{"compound": "Al solute at the Σ7(321)[-111] STGB of fcc Rh", "system": "A = 0.81 nm² per solute", "method": "GGA-PBEsol", "remark": "the same calculation in r2SCAN missed its lab check", "segregation energy from a substitutional site in bulk Rh (negative if bound) (most stable site) [eV]": -0.19}